DFT results

1. Pd5In2Ge in Pbam, orthorhombic: r2SCAN CIE L* 79, a* 0.00, b* (CIELAB color) 7, C*_ab 7
2. PtAg2 in P-3m1, trigonal: r2SCAN CIE L* 81, a* 3, b* (CIELAB color) 2, C*_ab 4
3. shandite-type Rh3Pb2Se2: r2SCAN CIE L* 73, a* 2, b* (CIELAB color) -2, C*_ab 3
4. Ti3Te2 in I4/mmm, tetragonal: r2SCAN+rVV10 CIE L* 72, a* 6, b* (CIELAB color) 1, C*_ab 6